- orthorhombic Cs4CuGaTe4 [I222, No. 23]: HSE06 hybrid DFT calculated Eg (direct) 2.49 eV
- SrLa3SbSe4 [Pnma]: r2SCAN meta-GGA ρ_calc 5.56 g/cm3, energy of cohesion 4.98 eV per atom, DOS at the Fermi level 0.03 per eV per atom
- cubic LiHfPtAl(210) slab [F-43m, No. 216]: r2SCAN meta-GGA surface energy γ 1.44 J/m²
- Sr4ZnO5 [Pca21]: r2SCAN meta-GGA formation enthalpy -2.69 eV per atom
- TiV2O6 [Fdd2]: r2SCAN+U (remark: not an altermagnet) degree of spin polarisation of a current flowing in the best direction 0.00 %, largest altermagnetic band splitting 0.00 eV, average altermagnetic spin splitting 0.000 eV
- orthorhombic BaFe2N2(001) slab [Ibam, No. 72]: r2SCAN meta-GGA (remark: may be polar) surface energy γ 1.01 J/m²
- tetragonal LaMnNiSi2 [P4/nmm, No. 129]: r2SCAN meta-GGA K0 103 GPa
- triclinic GeAs2Se5 [P1, No. 1]: r2SCAN+rVV10 net spin moment 0.00 μ_B/atom
- orthorhombic SrCoN [Cmcm, No. 63]: HSE06 hybrid DFT calculated VBM–CBM gap 0.65 eV
- tetragonal MgFeAs [P4/nmm, No. 129]: r2SCAN meta-GGA volume per atom 16.2 Å3/atom
- orthorhombic BaLa5Ga3 [Pnma, No. 62]: r2SCAN meta-GGA site magnetic moment (max.) 0.20 Bohr magnetons, magnetic polarization J 0.08 T, magnitude of the spin polarisation P at the Fermi energy 66 %, energetic preference for ferromagnetism over the lowest-lying alternative ordering 8 meV per magnetic atom
- cubic Bi2O3 [Fd-3m, No. 227]: r2SCAN meta-GGA ρ_calc 8.53 g/cm3, E_compound − E_competing phases 39 meV per atom, energy of cohesion 3.83 eV per atom [measured: Bi2O3 (P21/c): cohesive energy 1735.6 kJ/mol (298 K, standard enthalpy of atomisation); Bi2O3 (α, P21/c): density 9.39 g/cm³]